DFT results

Q: What does transition-state theory on rev-vdW-DF2//r²SCAN+rVV10 give for the reaction Ru(chd)(CO)3 → Ru(chd)(CO)2* + CO (Ru(chd)(CO)3 = tricarbonyl(1,3-cyclohexadiene)ruthenium) at a full inhibitor layer of (dimethylamino)trimethylsilane (bound by SiMe3(NMe2) + H* → SiC3H9* + C2H7N; 0.7 per nm²) on methylated a-SiO2 slab modeling SiOCH, bearing 2.8 Si-CH3 groups and 1.4 OH groups per nm² (1.45 nm² cell, gas at 10 Pa) (remark: not checked against measurements; one patch of a glass that a learned potential made; the slab may have a lower form; with estimated vibrations)?
A: The Arrhenius activation energy referenced to the adsorbed state at 250 °C is 1.72 eV, the log10 k_fwd (k_fwd in s⁻¹, adsorbed reactant) at 250 °C is -3.9 and the lg of the reactive collision probability at the surface at 250 °C is -17.5.